With rev-vdW-DF2//r²SCAN+rVV10, we obtain for the removal of one surface atom as SnBr4(g) on initially clean rutile SnO2(110) with 7.0 adsorbed HBr molecules per nm² (1.29 nm² cell) (remark: not checked against measurements; a rebuilt layer, which a real surface needn't reach; an upper bound; sensitive to the slab's thickness) a minimum removal energy over the sites sampled, any ligands coming from the surface of 2.42 eV.